First-principles data

bare Ru(0001), reaction MoO2Cl2 → MoO2Cl2* (between the inhibitors) at a full inhibitor layer of bis(dimethylamino)dimethylsilane (bound by SiMe2(NMe2)2 → SiC6H17N2* + ½ H2; 1.9 per nm²), 1.57 nm² cell, gas at 10 Pa by transition-state theory on r²SCAN+rVV10 (remark: not checked against measurements; from a constrained structure, not a true saddle; the adsorbed precursor is ionized, so this holds only at about one per cell; the inhibitors move aside, over an unknown barrier; the top may be a constrained point on the way into the layer; with estimated vibrations) -> log10 of the net turnover frequency in s⁻¹ at 250 °C, neglecting competing reactions 4.2, log10 of the net turnover frequency in s⁻¹ at 400 °C, neglecting competing reactions 4.1, log10 of the net turnover frequency in s⁻¹ at 550 °C, neglecting competing reactions 3.5
an N dangling bond (backed by two Si) with added H near the interface of Si2N2O on Si(001), 0.4 Å into the amorphous Si2N2O from interface 1 by TASK (remark: one site in one model; one charge is only metastable; a lower structure may be missing; the same calculation in HSE06 missed its lab check) -> E(+1/0) − EV, with EV of Si -0.79 eV
4H-SiC(0001), with one H on each top Si atom, etch step (*C)3SiH + CH3(g) → (*C)3Si• + CH4(g) (CH3• taking H), 0.98 nm² cell by r²SCAN+rVV10 (remark: on the hexagonally stacked one of this polytype's two terraces) -> C-H distance at the transition state (a bond that the reaction forms) 1.64 Å, silicon–hydrogen separation in the transition state for the bond that breaks 1.61 angstrom, lower limit of the transition-state imaginary vibrational frequency 713 cm-1
loss of one H atom from adsorbed CH3NH2 to the Ni(111) surface, leaving CH3NH* and H* by rev-vdW-DF2 -> d(N–H) at the transition state for the bond being cleaved 1.47 angstrom, magnitude of the imaginary vibrational wavenumber at the saddle point, slab kept rigid 1175 cm-1, q_Bader(ads) at the TS -0.13 e, ΔE_ZPE‡ for the forward reaction -0.21 eV